Computed values

BaLaO2Cl (P4mm, #99) | PET-MAD-S 1.6+D3(BJ) (machine-learned potential) | elastic constant C44: 6.57 GPa | ν (Hill average): 0.347
ordered In0.5Ga0.5N (R-3m, #166), under an applied pressure of 6 GPa | PET-MAD-S 1.6 (machine-learned potential) | average volume per atom: 10.7 Å3/atom
B2NP (R3m), +3% biaxial strain in the (10-10) plane | r2SCAN | lowest zone-center optical phonon frequency (negative if imaginary): 311.5 cm⁻¹
ordered AlAs0.5Sb0.5 (P3m1, #156), under an applied pressure of 0.5 GPa | r2SCAN | calculated minimum vertical band gap: 0.777 eV
GeO2 (I4/m) | LDA (remark: doubtful: it includes the strain energy of another functional's geometry) | formation energy per atom: -1.90 eV per atom; vs lab value: GeO2 (phase not stated): formation enthalpy -536.8 kJ/mol (298 K)
Li2CaMgBr4Cl2 (P1) | HSE06 | calculated band gap Eg: 5.86 eV
Ca2Co3Pt (R-3m, #166) | PBEsol | average volume per atom: 15.7 Å3/atom
Ca3Au2 (P-3m1, #164) | PET-MAD-S 1.6 (machine-learned potential) | bulk modulus K: 40 GPa
LiCu3SSe (P3m1, #156) | MS0 | average volume per atom: 20.5 Å3/atom
ZrHgTe2 (R-3m, #166) | PET-OMAD-S (machine-learned potential) | formation energy per atom: -0.64 eV per atom
MgPb5ZnTe7 (R3m, #160) | r2SCAN+rVV10 | formation energy per atom: -0.37 eV per atom
KBa2O6At (R-3, #148) | HSE06 | me*: 0.73 m_e